Simulation summary

* Al0.8Sm0.2O1.09N0.27/GaN insulator-semiconductor interface: dielectric-dependent PBE0 (remark: a learned potential made the glass; 4f levels left out) computed gate dielectric bandgap 5.381 eV
* crystalline Ti on amorphous ZrO2 with 2 O/nm² between them: r²SCAN (remark: a learned potential made the glass) separated-electrode WF 4.070 eV, unrelaxed work of separation 4.831 J/m²